Calculated properties

Calculations on the reaction NH2* + O* → NH* + OH* on Mo/Si-terminated tetragonal MoSi2(110) with rev-vdW-DF2 (remark: this method missed its lab check) yield a reaction barrier referenced to the separately adsorbed reactants of 1.00 eV.
With r2SCAN+rVV10//rev-vdW-DF2, we obtain for the reaction of adsorbed Ta(CH3O)4(NH) with adsorbed H to form adsorbed Ta(CH3O)3(NH) and CH3OH on the N-terminated (10-11) surface of ε-TaN (remark: the same calculation in rev-vdW-DF2 missed its lab check; only an estimate, as no saddle converged) a reaction barrier referenced to the separately adsorbed reactants of 1.46 eV.
With RPBE//rev-vdW-DF2, we obtain for the reaction MoO2Br2* + B* → MoO2Br* + BBr* on Mo(110) precovered with 23.2 B per nm² (1.12 nm² cell) (remark: a ligand has nearly left the adsorbed molecule) a reaction barrier referenced to the separately adsorbed reactants of 0.97 eV.
With optB88-vdW//rev-vdW-DF2, we obtain for the reaction SiH4* + Cl* → SiH3* + HCl* on Ni/Si-terminated NiSi(111) precovered with 6.9 Cl per nm² (1.16 nm² cell) (remark: the same calculation in rev-vdW-DF2 missed its lab check on clean surfaces' barriers; the layer rearranges into a higher form than its reference, and a lower one may exist; the surface itself rearranges; DFT didn't follow the whole path) a reaction barrier referenced to the separately adsorbed reactants of 1.70 eV.